First-principles data

r2SCAN predicts that a (100) slab of PdCu3 in #139 (film 3.7 angstroms in thickness) (remark: doubtful: the k-mesh, or the interpolation on it, may be too coarse) has a workfunction of 4.89 eV.

r2SCAN gives a neutral O vacancy (site 4 of 4) in PdCuP2O7 in #5 (supercell size: 33 atoms) (remark: not the ground state) a mean density of states in a window of roughly ±0.4 eV centred on E_F of 0.092 states/eV per atom, a spin polarization near E_F of -16.86 %, a total spin magnetic moment of the cell of 2.999 μB and a maximum atom-resolved spin moment of 0.712 μB.

r2SCAN predicts that K2LiScCl6 in #87 has a formation enthalpy of -2.34 eV atom⁻¹.

PBEsol gives a (311)-oriented film of PtAl2 (film thickness ~7 Å) a mean density of states in a window of roughly ±0.2 eV centred on E_F of 0.535 states/eV per atom.

PBEsol predicts that a (010)-oriented film of Sr5Si4 (film thickness ~7 Å) has an a-axis lattice constant of 10.29 Å, a lattice constant b of 11.21 Å, a mean NN distance of 2.844 Å and a geometric thickness (center to center of the outermost atoms) of 5.181 Å.

HSE12 predicts that the (100) surface of TiAgIn in C2/m (7.1 Å film) (remark: doubtful) has a workfunction of 4.14 eV.

r²SCAN+rVV10 gives a neutral W vacancy in TiW2NbSe8 in #187 (36-site supercell, all Δμ = 0 relative to the elemental phases) a defect formation energy of 5.01 eV.

r²SCAN+rVV10 gives In3Ga2Al2As7 in #1 a calculated largest energy gap near the Fermi level of 0.911 eV and a calculated E_LUMO − E_HOMO of 0.911 eV.

r²SCAN+rVV10 gives a neutral Hf vacancy in Hf2Pt2AlSb in Fdd2 (24-atom cell) (remark: doubtful: the moment doesn't fit the electron count, so bands are partly filled on this k-mesh) a total spin magnetic moment of the cell of 1.006 μB and a maximum atom-resolved spin moment of 0.075 μB.

r2SCAN gives the (11-20) surface of Rb2LiRhH6 in P-3m1 (5.9 Å film) a calculated bandgap energy of 3.23 eV.

LDA predicts that Sc4BiTe2Se in #10 has a mean density of states in a window of roughly ±0.4 eV centred on E_F of 0.559 states/eV per atom.

r2SCAN predicts that a neutral Pd vacancy in LaPdNiSb2 in P4/nmm (30-atom cell, from the pure elements) has a defect formation energy of 1.05 eV.